Simulation summary

Calculations on K3Na3AsP2H3 (R3) with r2SCAN meta-GGA yield a volume of 23.4 Å³/atom.
Calculations on Pt₄CuAg₃Bi₈ (No. 164) with DFT (PBEsol) yield a formation energy of -0.14 eV/atom.
With WC, we obtain for a neutral As-on-P antisite (site 4 of 6) in In2Ga2P3As (P3m1) (48-atom cell) a calculated gap between filled and empty levels of 0.120 eV.
Calculations on the (10-10) surface of Y3MnAl3Si2 (P-62m) (17.7 Å film) with HSE06 hybrid DFT (remark: not the ground state) yield a density of states within about 0.2 eV of the Fermi level of 0.344 states/eV per atom, a spin polarisation near the Fermi level of -7.62 % and a largest spin moment on one atom of 3.654 μB.
Calculations on TaCo₂Al₅ (No. 139) with r2SCAN meta-GGA yield a formation energy of -0.44 eV/atom.
Calculations on Ir7Rh3 (C2/m) with HSE06 hybrid DFT yield a calculated band gap of 0.00 eV.
Calculations on Bi substituting for Si in chalcopyrite ZnSiP2 (I-42d) (1 in 8) with r2SCAN meta-GGA yield a lattice constant a of 5.419 Å, a lattice constant c of 10.64 Å, a mean distance from the doped site to its 4 nearest neighbours of 2.631 Å and a change in volume per atom of 3.522 %.
With r2SCAN meta-GGA, we obtain for the (11-20) surface of Hf3NbC2Si2 (P3m1) (4.8 Å film) a density of states within about 0.2 eV of the Fermi level of 0.636 states/eV per atom.
Calculations on the (001) facet of LiAlH₄ (lithium aluminum hydride) (No. 88) (film thickness 7.8 Å) with DFT (PBEsol) yield an electron affinity of 2.40 eV.
With HSE06 hybrid DFT, we obtain for MgPdF₄(010) (No. 65) (film thickness 10.0 Å) a density of states within about 0.2 eV of the Fermi level of 0.255 states/eV per atom.
Calculations on AgCdGaTe₃(010) (No. 8) (film thickness 8.9 Å) with WC yield an ionization energy of 5.05 eV.
With DFT (PBEsol), we obtain for a neutral vacancy on the Cl sublattice (next to 1 Cd and 2 Mg) in a sheet of MgCd₂Cl₆ (supercell size: 27 atoms) a net spin moment of the cell of 1 μB and a largest spin moment on one atom of 0.282 μB.
With BEEF-vdW, we obtain for CoNi(11-20) (No. 187) (film thickness 4.9 Å) a work function of 4.67 eV.
Calculations on Ba substituting for Ta in theta-TaN (P-6m2) (1 in 18) with DFT (PBEsol) yield a density of states within about 0.4 eV of the Fermi level of 0.194 states/eV per atom.
With HSE06 hybrid DFT, we obtain for Pt substituting for Ni in SrNiCuZn (R3m) (1 in 8) a density of states within about 0.4 eV of the Fermi level of 0.366 states/eV per atom.
With HSE06 hybrid DFT, we obtain for Pt4Ag (I4/m) a density of states within about 0.4 eV of the Fermi level of 0.567 states/eV per atom.